Calculated properties

rutile GeO2 (P42/mnm) with Si on 6.25% of the Ge sites (2.2×10²¹ cm⁻³), periodic array of neutral dopants, at the undoped r2SCAN lattice; r2SCAN (remark: not checked against measurements); mean stress-free linear lattice strain: -0.351 %; c-axis lattice strain upon cell relaxation: -0.439 %; stress-free strain perpendicular to c: -0.307 %; linear lattice strain per unit dopant concentration: -1.57 Å³; calculated band gap change due to dopant-induced lattice strain alone: 0.151 eV
InN:O (P6₃mc) with [O] = 8.9×10²⁰ cm⁻³ (2.78% of N sites), periodic array of neutral dopants, at the undoped r2SCAN lattice; r2SCAN (remark: not checked against measurements); mean stress-free linear lattice strain: 0.099 %; c-axis lattice strain upon cell relaxation: 0.145 %; stress-free strain perpendicular to c: 0.076 %; linear lattice strain per unit dopant concentration: 1.11 Å³
anatase TiO2 (I41/amd) with Ce on 1.56% of the Ti sites (4.6×10²⁰ cm⁻³), periodic array of neutral dopants, at the undoped r2SCAN lattice; r2SCAN (remark: not checked against measurements); mean stress-free linear lattice strain: 0.272 %; c-axis lattice strain upon cell relaxation: 0.479 %; stress-free strain perpendicular to c: 0.168 %; linear lattice strain per unit dopant concentration: 5.95 Å³; calculated band gap change due to dopant-induced lattice strain alone: 0.002 eV
Zn-doped 3C-SiC (F-43m) with 3.12% of the Si sites substituted (1.5×10²¹ cm⁻³), periodic array of neutral dopants, at the undoped r2SCAN lattice; r2SCAN (remark: not checked against measurements); mean stress-free linear lattice strain: 0.235 %; linear lattice strain per unit dopant concentration: 1.55 Å³; calculated band gap change due to dopant-induced lattice strain alone: 0.005 eV